Calculated properties

DFT-PBEsol gives Au$_4$MgScZn$_2$ in No. 160 (ordered R3m structure with 50% unlike-atom pairs) a density of electronic states g(E) within roughly 0.4 eV on either side of the Fermi level of 0.379 states/eV per atom and an energy measured from that of the R-3m ordering with an unlike-pair fraction of 100% of 32.95 meV/atom.